Computed values

Formula & Space group & System & lab value & Method & Remark & Ionization potential [eV] \\
\hline
In3AlGa2Se4Te2 & - & sheet & - & DFT-PBEsol & doubtful & 5.30 \\
Ag2GaAlO4 & P-3m1 & (11-20) surface, 7.4 Å film & - & DFT-PBE & - & 5.33 \\
Pb$_5$S$_3$SeTe(11$\bar{2}$0) & R3m, rhombohedral & 4.3 Å thick & - & DFT-PBEsol & - & 4.78 \\
yttrium niobium oxide YNbO$_4$ & P2/c, monoclinic & (001) slab, 5.3 Å thick & - & HSE06@PBE & - & 8.49 \\
chalcopyrite CdGeAs$_2$(110) & I$\bar{4}$2d, tetragonal & 8.4 Å thick & - & HSEsol & - & 5.42 \\
CuI-V & - & 2D sheet, 5-layer slab & CuI (F-43m): ionisation energy = 5.2 eV & PBE+D3(BJ) & - & 4.59 \\
Zn$_5$SeTe$_4$(100) & I$\bar{4}$, tetragonal & 14.2 Å thick & - & HSE06@PBE & - & 5.75 \\
Bi$_4$Te$_3$S$_3$ & - & 2D sheet & - & DFT-PBE & - & 5.56 \\